First-principles data

S_{As}–V_{Ga} in AsGa (charge -1, spin 1/2, about Cs symmetry, nucleus: As with 3 Ga at 2.43 to 2.47 Å, with the most spin, mean of 2 alike) was studied in DD-PBE0 on HSE06 geometries, where its quadrupole coupling constant e²qQ/h of ⁷⁵As equals 39.9 MHz and its spin density integrated over the atom's Voronoi cell equals 0.228 electrons.

The point defect W_{In} in GaInO4Zn in P2/m, no. 10 (Ga and Zn ordered in rows, charge +1, spin 1, on the In site with 6 O at a mean 2.19 Å, about C2h symmetry, nucleus: In with 6 O at 2.14 to 2.24 Å, 3.33 Å from the atom with the most spin, mean of 4 alike) was studied in DD-PBE0 on HSE06 geometries (remark: sensitive to the k-mesh), where its e²Qq/h of ¹¹⁵In equals 154 MHz and its spin density integrated over the atom's Voronoi cell equals 0.017 electrons.

interstitial oxygen just below the silicon-terminated (011) surface of IrSi (b shortest, c longest (b < a < c), O layer of 10.2 nm⁻², 8 per cell, least tightly bound atom in the most stable site at depth ≤ 2.15 Å, with the others still on the surface) was studied in rev-vdW-DF2 (remark: the layer reconstructs the surface, and other reconstructions may be lower; a whole plane shifted sideways, so it may depend on the slab's size), where its lowest of three vibrational eigenfrequencies with only the O atom free to move equals 329 cm⁻¹, its O vibrational frequency (second highest of three modes, frozen lattice) equals 597 cm⁻¹ and its highest of the three vibrational frequencies of O (host atoms fixed) equals 736 cm⁻¹.

The band of the bend of NH bonded to two Si (the higher in wavenumber of 2 such; one mode per cell) at the reacting site before the step N-MoF5* + N2H4 → N-MoF4(NHNH2)* + HF (earlier: MoF6 binds at N-H and loses F as HF; one surface proton had also moved) on β-Si3N4(0001) with 6.0 NH2 and 6.0 NH per nm² (1.5 nm² cell) was studied in GGA-PBEsol (remark: not checked against measurements), where its IR intensity per cell with the field normal to the surface equals 5.8 km/mol.

splitting of Ir(CH2CHCH2)3* into Ir(CH2CHCH2)2* and CH2CHCH2* on the (211) face of iridium with preadsorbed oxygen at 7.7 × 10¹⁴ cm⁻² (surface cell area 1.82 nm²) was studied in r²SCAN+rVV10//rev-vdW-DF2 (remark: the same calculation in rev-vdW-DF2 missed its lab check on clean surfaces' barriers; it binds differently on the clean surface), where its difference in gas-referenced transition-state energy between the covered and clean surfaces (covered − clean) equals 3.90 eV.

anatase TiO2 (I41/amd) with Sb on 3.12% of the Ti sites (9.1×10²⁰ cm⁻³) (periodic array of neutral dopants, at the undoped r2SCAN lattice, no spin-orbit coupling) was studied in r²SCAN (remark: not checked against measurements), where its impurity potential seen by electrons 0.12 eV from E_C at a crystal momentum transfer of 0.66 Å⁻¹ (rms matrix element × V_cell) equals 38 eV Å³.

Within harmonic transition-state theory on optB88-vdW//rev-vdW-DF2, the reaction Al(C2H5)I* → Al(C2H5)* + I* on Al/Cu-terminated θ-CuAl2(101) (remark: the same calculation in rev-vdW-DF2 missed its lab check on barriers) is found to have a log10(k_f/s⁻¹) at 200 °C of 9.0, a log10(k_f/s⁻¹) at 300 °C of 9.6, a log10(k_f/s⁻¹) at 400 °C of 10.0 and a log10 k_b (s⁻¹ per site, unit coverages) at 300 °C of 9.3.

Within PBEsol ΔSCF on r²SCAN+rVV10 geometries, a surface N atom (bonded to 2 H, and to O of the adsorbate; accepting an H bond from N, donating an H bond to N; 0.5 Å above the adsorbate-free surface's top heavy atom) beside reacted atomic O (turned into H2NO (with NH2 from the slab, on Ga)) on GaN(10-10) with one NH2 adsorbed at each top-layer Ga site and one H at each top-layer N site (adsorption density 1.01 nm⁻²) (remark: its lab check passed, but had no case like this; other products may be lower) is found to have a BE(N 1s) relative to E_vac of the surface prior to adsorption (single-line experimental calibration) of 404.21 eV and a N 1s core-level shift with respect to the substrate line of 2.98 eV.

Within r²SCAN+rVV10, polar orthorhombic (Pca21) HfO2 with Gd on 12.5% of the cation sites and F on 6.25% of the anion sites (unstressed, disorder represented by a single Hf28Gd4O60F4 quasirandom cell) is found to have a mean Z* of Gd of 4.02 e, a mean Z* of Hf of 5.14 e, a mean Z* of O of -2.56 e and a mean Z* of F of -1.55 e.

Within DD-r²SCAN, La_{Hf}–Si_{Hf} in HfO4Si in I41/amd, no. 141 (minimum-energy configuration at every charge state) (remark: not checked against measurements) is found to have a charge-state -1 relaxation volume, Fermi level pinned to the valence band edge of 8.5 Å³, a relaxation volume for q = -1, E_F at the CBM of 4.6 Å³, a sensitivity of the defect formation energy to biaxial tensile strain in the (001) plane, charge state -1, electron chemical potential at the VBM of -184 meV/%, a dE_f/dε for uniaxial stress ∥ [100] (ε > 0 in tension, q = -1, E_F = E_VBM, min. over orientations) of -210 meV/% and a maximum strain derivative of the defect formation energy over orientations, uniaxial tension along [100], charge state -1, Fermi level at the VBM of 35 meV/%.

Within r²SCAN+rVV10, the band of the symmetric Si-O stretch of O bonded to two Si (mixed with the skeletal bend at Si bonded to C, Cl and two O; the higher in wavenumber of 2 such; 3 modes per cell) at the reacting site after the step O-H* + O-Si(nPr)Cl2* → (O)2Si(nPr)Cl* + HCl (earlier: Si(nPr)Cl3 binds at O-H and loses Cl as HCl) on SiO2 (amorphous, surface OH: 4.1 nm⁻²) (cell area 1.5 nm²) (remark: such values missed their lab check in r2SCAN+rVV10; one small patch, and a learned potential made the glass; the product may have lower forms; less sure, as it couples to atoms that were held) is found to have a harmonic frequency ω of the band's lowest-frequency mode of 785 cm⁻¹, a maximum harmonic wavenumber among the band's modes of 842 cm⁻¹, a harmonic infrared absorption frequency for surface-normal polarisation of 797 cm⁻¹ and a harmonic frequency for in-plane polarization of 804 cm⁻¹.

The reaction N2H4(g) → N2H3* + H* (dissociative adsorption; N2H3 goes to the In atom and H to the N atom) at two top atoms that face each other across a trough (bare In and bare N) on clean InN(10-10) (1.61 nm² cell) was studied in HSE06-D3(BJ)//r²SCAN+rVV10 (remark: not checked against measurements), where its adsorption energy prior to reaction, negative for binding equals -1.81 eV and its E(product) − E(separated reactants) equals -2.39 eV.

Within harmonic transition-state theory on optB88-vdW//rev-vdW-DF2, the reaction CH2CHCH* → CHCHCH* + H* on Rh(100) (remark: the same calculation in rev-vdW-DF2 missed its lab check on barriers) is found to have a log10(k_f/s⁻¹) at 200 °C of 10.8, a log10(k_f/s⁻¹) at 300 °C of 11.2, a log10(k_f/s⁻¹) at 400 °C of 11.5 and a log10 k_b (s⁻¹ per site, unit coverages) at 300 °C of 8.2.

A Cl atom (bonded to Zr, and to Ge of the surface) of intact adsorbed ZrCl4 on pristine p(2×2)-reconstructed Ge(100) with buckled dimers (adsorption density 0.78 nm⁻²) was studied in r²SCAN ΔSCF on r²SCAN+rVV10 geometries (remark: its lab check passed, but had no case like this), where its BE(Cl 2p3/2) relative to E_vac of the surface prior to adsorption (single-line experimental calibration) equals 204.01 eV.

Within HSE06 on r²SCAN geometries, an O atom (bonded to 3 Ga; 2.45 Å from the defect) at an O vacancy (charge +2; the missing O was bonded to 3 Ga; nearest metals Ga at 1.8 Å, Ga at 1.9 Å, Ga at 2.6 Å, Ga at 3.2 Å and Ga at 3.3 Å) in amorphous gallium-zinc oxide (5:1 Ga:Zn) (remark: such values missed their lab check; a learned potential made the glass; includes a lasting rearrangement of the glass) is found to have a ¹⁷O quadrupolar coupling constant C_Q of 6.80 MHz.

An O atom (neighbours Ga at 1.85 Å (which has 4 O), Ga at 1.88 Å (5 O), Ga at 2.01 Å (5 O)) in glassy Ga2O3 (pristine, quenched model 8) was studied in HSE06 ΔSCF on r²SCAN geometries (remark: not checked against measurements; a learned potential made the glass), where its O 1s chemical shift in binding energy, referenced to the average of all O sites in the defect-free film equals -0.11 eV.

Within rev-vdW-DF2, CH3CHCH adsorbed on the Si/Ti-terminated Ti5Si3(0001) surface (remark: the program warned about an electronic state; some starts fell apart, so it may be short-lived) is found to have a shortest interfacial C–Ti bond, adsorbate C to surface Ti of 2.07 angstrom, a shortest interfacial C–Si bond, adsorbate C to surface Si of 2.35 angstrom, a shortest interfacial H–Ti bond, adsorbate H to surface Ti of 1.99 angstrom, a d_max(C-H) within the adsorbate of 1.16 angstrom and a maximum C-C bond length within the adsorbate of 1.52 angstrom.

Within LAK on r²SCAN geometries, a metal with a share of the trapped electrons at interstitial H (charge -1; with two electrons trapped on metals) in amorphous In-Zn oxide (In:Zn = 1:3) (remark: such values missed their lab check; a learned potential made the glass; most sites may ionize in a larger cell; some sites include a lasting rearrangement of the glass; most sites are probably less stable than at charge +1) is found to have an absolute ⁶⁷Zn C_Q (mean of 20 sites where that metal is Zn) of 23.1 MHz, a minimum magnitude of the ⁶⁷Zn quadrupolar coupling constant C_Q over 20 sites where that atom is Zn of 11.0 MHz, a greatest magnitude of C_Q = e²qQ/h for ⁶⁷Zn among 20 sites where the species is Zn of 44.5 MHz and a ⁶⁷Zn C_Q magnitude std. dev. (1σ, 20 Zn sites) of 8.8 MHz.

Within rev-vdW-DF2//r²SCAN+rVV10, initially bare tetragonal SrTiO3(001), SrO-ended, after adsorbing 5.0 HCl per nm² (1.21 nm² cell) (remark: a rebuilt layer, which a real surface needn't reach) is found to have a ΔE_vac vs. the unmodified surface (referenced to the potential deep in the slab) of 2.48 eV.

Within HSE06 on r²SCAN geometries, an O atom (bonded to 1 In and 3 Zn; 3.26 Å from the defect) at an O vacancy (charge 0; the missing O was bonded to 4 Zn; nearest metals Zn at 1.6 Å, Zn at 1.7 Å, Zn at 1.8 Å, Zn at 2.5 Å and In at 3.0 Å) in amorphous indium-zinc oxide (1:5 In:Zn) (remark: such values missed their lab check; a learned potential made the glass; it may ionize in a larger cell; the sign means little, as η is near 1) is found to have a ¹⁷O quadrupolar coupling constant C_Q of -2.32 MHz.

the ionization of [Ce(C4H5O6)(H2O)6]²⁺ in water to H⁺ and the conjugate base [Ce(C4H4O6)(H2O)6]⁺ (ligand, in any protonation state: L-tartrate) was studied in PBE0-D3(BJ)/SMD//B3LYP-D4 with 12 explicit outer waters (remark: the same calculation in ωB97M-V/SMD missed its lab check; the method's mean absolute error on like measurements is 2.2 log units), where its acid ionization constant (pK_a) at 25 °C equals 4.5.

Within RPBE//rev-vdW-DF2, MeC(NMe)2* + CH3CH2OH* → MeC(NMe)(NHMe)* + CH3CH2O* on Co(0001) (HMe-amd: N,N'-dimethylacetamidine, Me-amd: N,N'-dimethylacetamidinate) (remark: not checked against measurements) is found to have a reaction energy for separately adsorbed reactants and products of -0.02 eV.

Within HSE, the point defect Fe_{La} in A-La2O3 (charge +2, spin 7/2, about Cs symmetry, nucleus: O with 5 La at 2.64 to 2.78 Å and 3 O at 2.66 to 3.02 Å, 3.28 Å from the atom with the most spin, mean of 2 alike) is found to have a net p-electron spin within the atom's projector augmented-wave sphere of 0.660 electrons.

The reaction F(g) → F(surface) on initially bare Si(111), with adatoms and rest atoms (2×2), after adsorbing 19.5 F per nm² (1.53 nm² cell) was studied in HSE06//r²SCAN+rVV10 (remark: r2SCAN+rVV10 missed its lab check on metals; a rebuilt layer, which a real surface needn't reach), where its coverage-averaged reaction energy, 0 → this coverage equals -5.05 eV.

N_{O}–Nb_{Hf} in monoclinic HfO2 (charge +1, spin 1/2, on the O site with 3 Hf at a mean 2.08 Å, about C1 symmetry, nucleus: O with 3 Hf at 2.17 to 2.27 Å and 1 Nb at 2.20 Å, 2.85 Å from the atom with the most spin) was studied in r²SCAN on HSE06 geometries (remark: this charge is never the stable one; in a test radical the isotropic part was over 25% off the all-electron value), where its ¹⁷O A_iso equals -8.71 MHz and its anisotropic part b of the ¹⁷O hyperfine interaction (A∥ = a_iso + 2b) equals -4.25 MHz.

Within HSE, the point defect Ni_{Zr} in monoclinic O2Zr in P21/c, no. 14 (charge +1, spin 1/2, about C1 symmetry, nucleus: Ni with 6 O at 1.84 to 2.05 Å, part of the defect, 1.93 Å from the atom with the most spin) (remark: transition-metal guests' couplings missed their lab check; a lower, rearranged state exists; much of the isotropic part may be the PAW potential's error; the orbital term is left out, and may be large) is found to have a ⁶¹Ni A-tensor principal value (smallest in magnitude) of 15.4 MHz, a nickel-61 hyperfine interaction tensor eigenvalue of second-largest magnitude of 19.3 MHz, a ⁶¹Ni A-tensor principal value of greatest magnitude of 19.9 MHz and a core-polarization contribution to the ⁶¹Ni isotropic hyperfine coupling constant of -4.80 MHz.

A free-standing 1.49 nm diameter [10-10] nanowire of WC in P-6m2 (84 atoms per repeat, as W42C42, 300 K, current along the wire) was studied in RPBE on rescaled r²SCAN geometries (remark: not checked against measurements; functionals differ widely on its moments; the k-mesh may miscount a channel), where its ballistic conductance at -0.2 eV relative to the Fermi level equals 3.13 G₀, its ballistic conductance at -0.1 eV relative to the Fermi level equals 3.69 G₀, its ballistic conductance at +0.1 eV relative to the Fermi level equals 4.91 G₀ and its ballistic conductance at +0.2 eV relative to the Fermi level equals 5.00 G₀.

Within LAK on r²SCAN geometries, an O atom (bonded to 4 Zn; 3.51 Å from the defect) at an O vacancy holding one H (charge +1; as H on metal; the missing O was bonded to 3 Zn; nearest metals Zn at 1.7 Å, Zn at 1.8 Å, Zn at 2.7 Å, Zn at 2.9 Å and Zn at 3.2 Å) in amorphous indium-zinc oxide (1:2 In:Zn) (remark: such values missed their lab check; a learned potential made the glass) is found to have a ¹⁷O quadrupolar coupling constant C_Q of 2.08 MHz.

Within r²SCAN with HSE06 band edges, the point defect Sc_{Ti} in rhombohedral BaO3Ti (optimal growth conditions for doping, Sc at -8.01 eV and Ti at -8.56 eV on a chemical-potential scale where the pure elements are 0) (remark: not checked against measurements) is found to have a formation energy in the +1 charge state with the Fermi level at the valence band maximum of 0.79 eV, a formation energy in the -1 charge state with the Fermi level at the valence band maximum of 1.69 eV and a formation energy ΔE_f with the Fermi level at the center of the bandgap of -0.29 eV.

Within rev-vdW-DF2, interstitial fluorine just below the molybdenum (111) surface (5 F* per cell, areal density 9.7 nm⁻², weakest-binding one moved to its minimum-energy site 2.15–4.3 Å under the surface, other F* staying adsorbed) (remark: this method missed its lab check on pure metals; metastable, as a structure with another adatom moved lies lower) is found to have an energy relative to adsorbed F of 4.93 eV.

Within r²SCAN, He trapped at a vacancy of Ta in NTa2 in P-31m, no. 162 (nearest neighbors of He: 3 N) is found to have a nearest He–N separation of 2.21 angstrom and a He offset from the closest perfect-lattice Ta position (a vacancy) of 0.03 angstrom.

Within transition-state theory with Eckart tunneling on ωB97M-V//ωB97X-D3(BJ), the homogeneous gas-phase silylation step SiH3N(CH3)2 + Si2Cl6 → CH3N(CH3)SiH2SiCl3 + SiHCl3 (remark: not checked against measurements) is found to have a log10 of the per-collision reaction probability at 100 °C in the high-pressure limit of -34.8, a log10 of the per-collision reaction probability at 200 °C in the high-pressure limit of -28.8, a log10 of the per-collision reaction probability at 300 °C in the high-pressure limit of -24.8 and a log10 of the per-collision reaction probability at 400 °C in the high-pressure limit of -22.0.